Within r2SCAN, AuSn₂P (gold tin phosphide) (R-3m, rhombohedral) is found to have an interband ε2 (0.5 eV) of 65, an interband ε2 (0.75 eV) of 74, an interband ε2 (1 eV) of 68, an interband ε2 (1.25 eV) of 54, an interband ε2 (1.5 eV) of 37 and an interband ε2 (2 eV) of 25.
Within r2SCAN, intermetallic RhIn₄ (P4/mmm, tetragonal) is found to have a width of hyperbolic range of 0.00 eV and a mean interband ε2 from 800 to 2500 nm of 32.
Within r2SCAN, KB4O6F (Cc) is found to have a mean electron mass of 0.64 m_e.
Within r2SCAN, PdPtF₆ (palladium platinum fluoride) (R-3, rhombohedral) is found to have an energy of formation of -1.5 eV/atom.
Within r²SCAN+U, NiTi₄O₄(PO₄)₄ (P2₁/c, monoclinic) is found to have an effective density of valence states at 300 K of 8.1e+19 per cm³, a distance to the next valence band of its spin of 0.00 eV and a distance to the valence top of the other spin of 0.11 eV.
Within r2SCAN, Pd₅Cu₂Te (palladium copper telluride) (I4/mmm, tetragonal) is found to have an interband ε2 (0.5 eV) of 94, an interband ε2 (0.75 eV) of 73, an interband ε2 (1 eV) of 49, an interband ε2 (1.25 eV) of 43, an interband ε2 (1.5 eV) of 30 and an interband ε2 (2 eV) of 18.
Within r2SCAN, intermetallic CoPd₆Cu (Fm-3m, cubic) is found to have a shear modulus of 52.8 GPa, a Young's modulus of 144 GPa, a Poisson ratio of 0.36, a density of 11.1 g/cm³, a hydrostatic bulk modulus of 175 GPa and a universal anisotropy index of 1.3.
Within r2SCAN, intermetallic Ti₄In₃ (P6/mmm, hexagonal) is found to have a permittivity at 633 nm (ε1) of 0.17 and a permittivity at 633 nm (ε2) of 19.
intermetallic Ti₅Co₆In (Cmmm, orthorhombic) was studied in r2SCAN, where its energy of formation equals -0.4 eV/atom.
Within r2SCAN, ordered Hf₀.₅Zr₀.₅Zn (P4/mmm, tetragonal) is found to have a field gradient Vzz (Hf) of 0.66 ×10²¹ V/m², a field gradient's asymmetry (Hf) of 0.00, a quadrupole coupling size (Hf) of 53.6 MHz, a highest NQR line (Hf) of 11.5 MHz, a field gradient Vzz (Zr) of -0.20 ×10²¹ V/m² and a field gradient's asymmetry (Zr) of 0.00.
Zr2PdAu (P4/mmm) was studied in r2SCAN, where its quadrupole coupling size (Pd) equals 21.8 MHz and its highest NQR line (Pd) equals 6.53 MHz.
intermetallic Ca₂CuZn₄Ga₃ (P-4m2, tetragonal) was studied in r2SCAN, where its width of hyperbolic range equals 0.00 eV and its mean interband ε2 from 800 to 2500 nm equals 32.
Within r²SCAN+rVV10, BaSrAuBi (F-43m) is found to have a bulk over shear modulus of 2.05, a longitudinal sound speed of 2.81 km/s, a transverse sound speed of 1.53 km/s, a mean sound speed of 1.70 km/s, a Debye temperature of 158 K and a minimum lattice thermal conductivity of 0.32 W/(m K).
Within r2SCAN, orthorhombic distrontium germanide is found to have a hole mass (along b) of 0.37 m_e, a hole mass (along a) of 0.54 m_e and a hole mass (along c) of 2.5 m_e.
intermetallic Pt₇Zn₃ (C2/m, monoclinic) was studied in r2SCAN, where its computed band gap with spin-orbit coupling equals 0.00 eV.
Within r²SCAN+rVV10, C7H7BN2O (P21/c) is found to have a hole mass (along a) of 1.5 m_e, a hole mass (along b) of 3.1 m_e and a hole mass (normal to the ab plane) of 42 m_e.
Within r²SCAN+rVV10, GaCrTe₃ (gallium chromium telluride) (P2₁/m, monoclinic) is found to have a sizes of spin moments (with spin-orbit coupling, Cr) of 3.19 μB.
Within r²SCAN+rVV10, Sr2AgBi (P4/mmm) is found to have a unscreened plasma energy of free electrons of 3.07 eV, a least unscreened plasma energy over polarisations of 2.20 eV, a lowest plasmon of 10.52 eV, a plasmonic quality −ε1/ε2 at 633 nm of 0.09, a sunlight absorbed by an opaque piece of 51 % and a daylight through a 10 nm film of 37 %.
Ca₂Ni₄ZnP₃ (calcium nickel zinc phosphide) (P-4m2, tetragonal) was studied in r2SCAN, where its states at the Fermi level per eV per atom of its element (Ca 3d) equals 0.38, its states at the Fermi level per eV per atom of its element (Ni 3d) equals 0.64, its states at the Fermi level per eV per atom of its element (Zn 3d) equals 0.011 and its states at the Fermi level per eV per atom of its element (P 3p) equals 0.40.
NaMn₂AsO₆ (R3, rhombohedral) was studied in r²SCAN+U, where its other spins edge below the valence band top equals 1.70 eV and its other spins edge above the conduction band bottom equals 0.67 eV.
intermetallic Ta₃Mo₂Mn (Cmmm, orthorhombic) was studied in r2SCAN, where its absorption of a small sphere in water (400 to 700 nm) equals 11 μm²/μm³ and its absorption of a small sphere in water (700 to 1350 nm) equals 5.0 μm²/μm³.
Within r²SCAN+rVV10, Y₆AlTe₅ (yttrium aluminum telluride) (C2/m, monoclinic) is found to have an elastic constant (C11) of 106 GPa, an elastic constant (C12) of 33.2 GPa, an elastic constant (C13) of 47.0 GPa, an elastic constant (C22) of 105 GPa, an elastic constant (C23) of 47.3 GPa and an elastic constant (C33) of 90.1 GPa.
Within r2SCAN, intermetallic MgFePd₄Ga₂ (P4/mmm, tetragonal) (remark: metallic, and in good metals electrons carry most of the heat) is found to have a bulk over shear modulus of 5.25, a longitudinal sound speed of 4.51 km/s, a transverse sound speed of 1.76 km/s, a mean sound speed of 1.99 km/s, a Debye temperature of 243 K and a minimum lattice thermal conductivity of 0.75 W/(m K).
KCa₂CeBr₈ (potassium calcium cerium bromide) (P2/m, monoclinic) was studied in r²SCAN+U, where its energy of formation equals -2.2 eV/atom.
SrYb(CN₂)Cl₂ (Cm, monoclinic) was studied in r2SCAN, where its electron density of states mass equals 0.51 m_e, its effective density of conduction states at 300 K equals 9.2e+18 per cm³, its distance to the next conduction band equals 0.50 eV, its hole density of states mass equals 46 m_e, its effective density of valence states at 300 K equals 7.8e+21 per cm³ and its distance to the next valence band equals 0.00 eV.
antiperovskite Mn3ZnN (Pm-3m) was studied in r2SCAN, where its energy of formation equals -0.4 eV/atom.
TaIr5Al4 (P4/mmm) was studied in r2SCAN, where its elastic constant (C11) equals 477 GPa, its elastic constant (C12) equals 145 GPa, its elastic constant (C13) equals 175 GPa, its elastic constant (C33) equals 427 GPa, its elastic constant (C44) equals 155 GPa and its elastic constant (C66) equals 136 GPa.
Within r²SCAN+rVV10, Y₈InSe₄ (yttrium indium selenide) (I4/m, tetragonal) is found to have a permittivity at 633 nm (ε1) of 0.44 and a permittivity at 633 nm (ε2) of 12.
intermetallic La₂NiPt₃Sn₄ (P-4m2, tetragonal) was studied in r2SCAN, where its absorption of a small sphere in water (400 to 700 nm) equals 20 μm²/μm³ and its absorption of a small sphere in water (700 to 1350 nm) equals 7.4 μm²/μm³.
Within r2SCAN, LaYZn₂Ge₂ (lanthanum yttrium zinc germanide) (P6₃/mmc, hexagonal) is found to have a reflectance (450 nm) of 46 %, a reflectance (550 nm) of 48 %, a reflectance (633 nm) of 55 % and a reflectance (650 nm) of 55 %.
Within r²SCAN shifted to the HSE06 gap, Tm₅Ru₂O₁₂ (thulium ruthenium oxide) (C2/m, monoclinic) is found to have a refractive index at 589 nm (along c) of 2.19, a refractive index at 589 nm (perpendicular to the bc plane) of 2.45 and a refractive index at 589 nm (along b) of 2.69.
Zr₃NiPtCuAl₃ (P-6, hexagonal) was studied in r2SCAN, where its elastic constant (C11) equals 233 GPa, its elastic constant (C12) equals 89.2 GPa, its elastic constant (C13) equals 122 GPa, its elastic constant (C33) equals 195 GPa and its elastic constant (C44) equals 100 GPa.